Simulation summary

1. low-density amorphous InGaZnO4 (5.53 g/cm³), In atom (bonded to 6 O; 3.60 Å from the defect) at an O vacancy holding two H (charge +2; as one H on metal and a hydroxyl; the missing O was bonded to 2 In and 1 Zn; nearest metals In at 2.1 Å, In at 2.1 Å, Zn at 2.6 Å, Zn at 3.6 Å and Zn at 3.6 Å): LAK on r²SCAN geometries (remark: such values missed their lab check, which had only other elements; a learned potential made the glass) ¹¹⁵In NMR quadrupolar coupling parameter C_Q -159 MHz